LiBiCl<sub>6</sub> (space group R-3), +2% [0001] uniaxial strain
functional: PBEsol
lattice parameter a: 6.224 angstrom
c-axis length: 17.49 angstrom
density: 3.639 g/cc
nearest-neighbor distance averaged over all atoms: 2.518 angstrom
shortest Bi–X distance (X in the first shell): 2.510 angstrom
distance from bismuth to the furthest atom in its first coordination sphere: 2.510 angstrom

Ge<sub>2</sub>Y<sub>2</sub>Te<sub>5</sub> (space group P-3m1), under biaxial strain of +0.75% in the (0001) plane
functional: rVV10
lattice parameter a: 4.397 angstrom
c-axis length: 17.46 angstrom
density: 5.458 g/cc
nearest-neighbor distance averaged over all atoms: 3.039 angstrom
shortest Y–X distance (X in the first shell): 3.000 angstrom
distance from yttrium to the furthest atom in its first coordination sphere: 3.258 angstrom

ReB4 (space group Immm), +1.5% biaxial strain in the (010) plane
functional: PBE
lattice parameter a: 3.039 angstrom
b lattice parameter: 4.905 angstrom
c-axis length: 5.767 angstrom
density: 8.864 g/cc
nearest-neighbor distance averaged over all atoms: 1.872 angstrom
shortest Re–X distance (X in the first shell): 2.206 angstrom

Bi<sub>2</sub>Te<sub>3</sub> (space group R-3m), under biaxial strain of +1% in the (0001) plane
functional: PBE+D3(BJ)
lattice parameter a: 4.427 angstrom
c-axis length: 29.82 angstrom
density: 7.883 g/cc
nearest-neighbor distance averaged over all atoms: 3.111 angstrom
shortest Te–X distance (X in the first shell): 3.078 angstrom
distance from tellurium to the furthest atom in its first coordination sphere: 3.245 angstrom
measured: unstrained Bi2Te3 (tellurobismuthite, R-3m): a = 4.38, c = 30.6 Å (natural mineral, trace Se, X-ray powder diffraction); unstrained Bi2Te3 (tetradymite, R-3m): density = 7.7 g/cm³

PtAsF (space group P3m1), at 2 GPa
functional: rev-vdW-DF2
lattice parameter a: 3.433 angstrom
c-axis length: 4.763 angstrom
density: 9.869 g/cc
nearest-neighbor distance averaged over all atoms: 2.407 angstrom

Si<sub>2</sub>GeO<sub>6</sub> (space group C2), under biaxial strain of +2.4% in the (001) plane
functional: r2SCAN
lattice parameter a: 8.858 angstrom
b lattice parameter: 5.020 angstrom
c-axis length: 5.448 angstrom
density: 3.082 g/cc
nearest-neighbor distance averaged over all atoms: 1.632 angstrom
shortest Ge–X distance (X in the first shell): 1.737 angstrom

ordered Zn<sub>0.5</sub>Hg<sub>0.5</sub>Te (space group P-4m2), under biaxial strain of +1.5% in the (001) plane
functional: PBEsol
lattice parameter a: 4.509 angstrom
c-axis length: 6.197 angstrom
density: 6.867 g/cc
nearest-neighbor distance averaged over all atoms: 2.700 angstrom
shortest Zn–X distance (X in the first shell): 2.661 angstrom
distance from zinc to the furthest atom in its first coordination sphere: 2.661 angstrom

ScHf2Nb (space group Pmm2), -3% biaxial strain in the (001) plane
functional: PBEsol
lattice parameter a: 2.987 angstrom
b lattice parameter: 4.780 angstrom
c-axis length: 5.642 angstrom
density: 10.20 g/cc
nearest-neighbor distance averaged over all atoms: 2.923 angstrom
shortest Nb–X distance (X in the first shell): 2.889 angstrom

ordered Si<sub>0.125</sub>Ge<sub>0.875</sub> (space group Pmm2), under biaxial strain of +1% in the (100) plane
functional: PBE
lattice parameter a: 4.039 angstrom
b lattice parameter: 8.202 angstrom
c-axis length: 5.763 angstrom
density: 4.666 g/cc
nearest-neighbor distance averaged over all atoms: 2.478 angstrom
shortest Ge–X distance (X in the first shell): 2.456 angstrom

WTiS<sub>2</sub>Se<sub>2</sub> (space group P3m1), at 1.5 gigapascals
functional: rev-vdW-DF2
lattice parameter a: 3.326 angstrom
c-axis length: 11.93 angstrom
density: 6.594 g/cc
nearest-neighbor distance averaged over all atoms: 2.455 angstrom
shortest Se–X distance (X in the first shell): 2.539 angstrom
distance from selenium to the furthest atom in its first coordination sphere: 2.570 angstrom

rutile HfO2 (space group P42/mnm)
functional: PBE
lattice parameter a: 4.860 angstrom
c-axis length: 3.224 angstrom
density: 9.181 g/cc
nearest-neighbor distance averaged over all atoms: 2.095 angstrom
shortest O–X distance (X in the first shell): 2.095 angstrom
distance from oxygen to the furthest atom in its first coordination sphere: 2.098 angstrom
measured: HfO2 (phase not stated): density = 10.2 g/cm³

ordered Sc<sub>0.8</sub>In<sub>0.2</sub>N (space group R-3m), under biaxial strain of +3% in the (0001) plane
functional: PBEsol
lattice parameter a: 3.289 angstrom
c-axis length: 38.21 angstrom
density: 5.076 g/cc
nearest-neighbor distance averaged over all atoms: 2.275 angstrom
shortest In–X distance (X in the first shell): 2.330 angstrom
distance from indium to the furthest atom in its first coordination sphere: 2.330 angstrom

Ge<sub>2</sub>SiN<sub>4</sub> (space group R3m), under biaxial strain of -1.5% in the (0001) plane
functional: PBE
lattice parameter a: 5.670 angstrom
c-axis length: 14.14 angstrom
density: 5.802 g/cc
nearest-neighbor distance averaged over all atoms: 1.865 angstrom
shortest Si–X distance (X in the first shell): 1.803 angstrom
distance from silicon to the furthest atom in its first coordination sphere: 1.937 angstrom

SrAl2TiO6 (space group R32), at 12 GPa
functional: PBEsol
lattice parameter a: 5.104 angstrom
c-axis length: 12.55 angstrom
density: 5.023 g/cc
nearest-neighbor distance averaged over all atoms: 1.888 angstrom
average of the 3 shortest interatomic distances from the Ti site: 1.896 angstrom

ordered CuGa<sub>0.5</sub>Al<sub>0.5</sub>O<sub>2</sub> (space group P-3m1), +1% [11-20] uniaxial strain
functional: PBEsol
lattice parameter a: 2.913 angstrom
c-axis length: 11.35 angstrom
density: 5.692 g/cc
nearest-neighbor distance averaged over all atoms: 1.873 angstrom
shortest O–X distance (X in the first shell): 1.847 angstrom
distance from oxygen to the furthest atom in its first coordination sphere: 1.981 angstrom

ordered Ga<sub>0.5</sub>Al<sub>0.5</sub>As<sub>0.5</sub>Sb<sub>0.5</sub> (space group P3m1)
functional: PBE
lattice parameter a: 4.232 angstrom
c-axis length: 6.967 angstrom
density: 4.509 g/cc
nearest-neighbor distance averaged over all atoms: 2.549 angstrom
shortest As–X distance (X in the first shell): 2.496 angstrom
distance from arsenic to the furthest atom in its first coordination sphere: 2.566 angstrom